Computed values

1. Li2MgCl4 (I-42m): HSEsol net magnetic moment 0.00 μB per atom
2. Si2B7N9 (R3m): DFT-PBE net magnetic moment 0.00 μB per atom
3. TlLuTeSe (R3m): r2SCAN+rVV10 net magnetic moment 0.00 μB per atom
4. B2 BaTe: HSEsol net magnetic moment 0.00 μB per atom